When GeCl4 adsorbed on p(2×2) asymmetric-dimer structure of clean Ge(100) (1.28 nm² cell) is calculated with r2SCAN+rVV10, the shortest distance from the molecule's Cl to the surface's Ge is 3.18 Å.